## Cu$_{2}$CeSi (131) surface (Cmcm, #63)
r²SCAN results
DFT-r2SCAN H$_{2}$O adsorption energy: -0.86 eV
DFT-r2SCAN NH$_{3}$ adsorption energy: -0.87 eV
r²SCAN relative adsorption energy ΔΔE_ads(H$_{2}$O − NH$_{3}$): 0.010 eV

## Ru$_{2}$SrGe$_{2}$B (001) surface (P4/mmm, #123)
r²SCAN results
DFT-r2SCAN H$_{2}$O adsorption energy: -0.83 eV
DFT-r2SCAN NH$_{3}$ adsorption energy: -0.69 eV
r²SCAN relative adsorption energy ΔΔE_ads(H$_{2}$O − NH$_{3}$): -0.136 eV